Simulation summary

a-InZnO (In:Zn = 1:2), In atom (bonded to 6 O at 2.12 to 2.37 Å), sample 3, generated by quenching, no defect introduced by DFT-r2SCAN (remark: such values missed their lab check, which had only other elements; a learned potential made the glass) → quadrupole coupling C_Q of ¹¹⁵In 184 MHz, field-gradient asymmetry η 0.56
amorphous In-Ga oxide (In:Ga = 1:2), In atom (bonded to 5 O; 3.19 Å from the defect) at an O vacancy holding one H (charge -1; as H on metal; the missing O was bonded to 3 Ga; nearest metals Ga at 1.6 Å, Ga at 2.1 Å, Ga at 2.9 Å, In at 3.1 Å and In at 3.4 Å) by HSE06 on r²SCAN geometries (remark: such values missed their lab check, which had only other elements; a learned potential made the glass; metals trap two of the electrons, and in HSE06 such forms are almost never as stable as charge +1; includes a lasting rearrangement of the glass) → quadrupole coupling C_Q of ¹¹⁵In 293 MHz
a-InGaO (In:Ga = 1:1), In atom (neighbours O at 2.13, 2.15, 2.18 and 2.31 Å; H at 1.78 Å; nearest metal Ga at 3.18 Å; 1.78 Å from the defect) at an O vacancy holding one H (charge -1; as H on metal; the missing O was bonded to 2 In and 2 Ga; nearest metals Ga at 2.3 Å, In at 2.3 Å, Ga at 2.5 Å, In at 2.7 Å and Ga at 2.8 Å) by HSE06 on r²SCAN geometries (remark: such values missed their lab check, which had only other elements; a learned potential made the glass; it may ionize in a larger cell; metals trap two of the electrons, and in HSE06 such forms are almost never as stable as charge +1) → quadrupole coupling C_Q of ¹¹⁵In -281 MHz, field-gradient asymmetry η 0.66
non-crystalline In–Ga–Zn oxide with [In]:[Ga]:[Zn] = 3:1:2, In atom (with a share of the trapped electrons; neighbours O at 2.13, 2.14, 2.19 and 2.24 Å; nearest metal In at 2.78 Å; 2.05 Å from the defect) at an O vacancy (charge 0; the missing O was bonded to 3 In and 1 Ga; nearest metals In at 1.9 Å, In at 2.1 Å, In at 2.3 Å, Ga at 2.9 Å and Zn at 3.3 Å) by HSE06 on r²SCAN geometries (remark: such values missed their lab check, which had only other elements; a learned potential made the glass) → quadrupole coupling C_Q of ¹¹⁵In -175 MHz, field-gradient asymmetry η 0.52
a-InZnO (In:Zn = 5:1), In atom (bonded to 5 O at 2.10 to 2.23 Å), sample 3, generated by quenching, no defect introduced by HSE06 on r²SCAN geometries (remark: such values missed their lab check, which had only other elements; a learned potential made the glass) → quadrupole coupling C_Q of ¹¹⁵In 147 MHz
amorphous In-Ga oxide (In:Ga = 2:1), In atom (bonded to 5 O; 3.58 Å from the defect) at an O vacancy holding two H (charge +2; as one H on metal and a hydroxyl; the missing O was bonded to 4 In; nearest metals In at 2.1 Å, In at 2.2 Å, In at 2.5 Å, In at 2.6 Å and Ga at 3.6 Å) by HSE06 on r²SCAN geometries (remark: such values missed their lab check, which had only other elements; a learned potential made the glass) → quadrupole coupling C_Q of ¹¹⁵In 194 MHz
amorphous In-Zn oxide (In:Zn = 2:1), In atom (with a share of the trapped electrons; neighbours O at 2.02, 2.06, 2.13 and 2.14 Å; nearest metal In at 3.05 Å; 3.73 Å from the defect) at an O vacancy (charge 0; the missing O was bonded to 3 In and 1 Zn; nearest metals In at 1.6 Å, Zn at 1.8 Å, In at 2.0 Å, In at 2.9 Å and In at 3.7 Å) by LAK on r²SCAN geometries (remark: such values missed their lab check, which had only other elements; a learned potential made the glass; includes a lasting rearrangement of the glass) → quadrupole coupling C_Q of ¹¹⁵In -285 MHz, field-gradient asymmetry η 0.79
a-InZnO (In:Zn = 1:1), In atom (bonded to 6 O; 3.77 Å from the defect) at an O vacancy (charge +2; the missing O was bonded to 2 In and 2 Zn; nearest metals In at 2.1 Å, In at 2.2 Å, Zn at 2.4 Å, Zn at 2.7 Å and Zn at 3.3 Å) by HSE06 on r²SCAN geometries (remark: such values missed their lab check, which had only other elements; a learned potential made the glass) → quadrupole coupling C_Q of ¹¹⁵In 332 MHz
non-crystalline In–Ga–Zn oxide with [In]:[Ga]:[Zn] = 2:1:2, In atom (bonded to 5 O at 2.06 to 2.23 Å), sample 6, generated by quenching, no defect introduced by HSE06 on r²SCAN geometries (remark: such values missed their lab check, which had only other elements; a learned potential made the glass) → quadrupole coupling C_Q of ¹¹⁵In -267 MHz
non-crystalline In–Ga–Zn oxide with [In]:[Ga]:[Zn] = 2:1:3, In atom (bonded to 5 O; 2.90 Å from the defect) at interstitial H (charge -1; as a hydroxyl; nearest metals Ga at 2.3 Å, In at 2.7 Å, Zn at 2.7 Å, In at 2.9 Å and In at 3.0 Å) by LAK on r²SCAN geometries (remark: such values missed their lab check, which had only other elements; a learned potential made the glass; the structure isn't a minimum in HSE06; it may ionize in a larger cell; metals trap two of the electrons, and in HSE06 such forms are almost never as stable as charge +1) → quadrupole coupling C_Q of ¹¹⁵In -221 MHz
non-crystalline In–Ga–Zn oxide with [In]:[Ga]:[Zn] = 2:1:1, In atom (bonded to 6 O; 3.50 Å from the defect) at an O vacancy with one H 2.6 Å away (charge -1; as H on metal; the missing O was bonded to 2 In and 2 Zn; the metals nearest to the vacant site are Zn at 1.6 Å, In at 1.9 Å, In at 2.1 Å, Zn at 2.5 Å and Zn at 3.5 Å) by LAK on r²SCAN geometries (remark: such values missed their lab check, which had only other elements; a learned potential made the glass; metals trap two of the electrons, and in HSE06 such forms are almost never as stable as charge +1) → quadrupole coupling C_Q of ¹¹⁵In 169 MHz
non-crystalline In–Ga–Zn oxide with [In]:[Ga]:[Zn] = 1:1:4, In atom (bonded to 6 O; 2.86 Å from the defect) at interstitial H (charge +1; as a hydroxyl; nearest metals Zn at 2.3 Å, Ga at 2.6 Å, Ga at 2.7 Å, In at 2.9 Å and Zn at 2.9 Å) by LAK on r²SCAN geometries (remark: such values missed their lab check, which had only other elements; a learned potential made the glass) → quadrupole coupling C_Q of ¹¹⁵In 68 MHz
non-crystalline In–Ga–Zn oxide with [In]:[Ga]:[Zn] = 2:3:1, In atom (bonded to 5 O; 3.94 Å from the defect) at interstitial H (charge +1; as a hydroxyl; nearest metals Ga at 2.5 Å, Zn at 2.6 Å, Zn at 2.8 Å, In at 2.9 Å and In at 2.9 Å) by DFT-r2SCAN (remark: such values missed their lab check, which had only other elements; a learned potential made the glass) → quadrupole coupling C_Q of ¹¹⁵In 213 MHz, field-gradient asymmetry η 0.79
non-crystalline In–Ga–Zn oxide with [In]:[Ga]:[Zn] = 10:1:1, In atom (neighbours O at 2.06, 2.08, 2.12, 2.15 and 2.49 Å; nearest metal In at 3.17 Å; 3.2 Å from the defect) at interstitial H (charge +1; as a hydroxyl; nearest metals In at 2.5 Å, In at 2.6 Å, In at 2.6 Å, In at 2.7 Å and In at 3.2 Å) by DFT-r2SCAN (remark: such values missed their lab check, which had only other elements; a learned potential made the glass) → quadrupole coupling C_Q of ¹¹⁵In -243 MHz, field-gradient asymmetry η 0.84
In$_2$O$_3$ (amorphous), In atom (neighbours O at 2.15, 2.20, 2.26, 2.32 and 2.38 Å; H at 1.80 Å; nearest metal In at 3.33 Å; 1.8 Å from the defect) at an O vacancy holding one H (charge +1; as H on metal; the missing O was bonded to 4 In; nearest metals In at 2.0 Å, In at 2.4 Å, In at 2.5 Å, In at 2.6 Å and In at 3.4 Å) by DFT-r2SCAN (remark: such values missed their lab check, which had only other elements; a learned potential made the glass) → quadrupole coupling C_Q of ¹¹⁵In -330 MHz, field-gradient asymmetry η 0.57
a-InGaO (In:Ga = 1:5), In atom (bonded to 5 O; 3.31 Å from the defect) at an O vacancy (charge +2; the missing O was bonded to 3 Ga; nearest metals Ga at 1.6 Å, Ga at 2.4 Å, Ga at 3.1 Å, In at 3.3 Å and Ga at 3.6 Å) by LAK on r²SCAN geometries (remark: such values missed their lab check, which had only other elements; a learned potential made the glass; includes a lasting rearrangement of the glass) → quadrupole coupling C_Q of ¹¹⁵In -180 MHz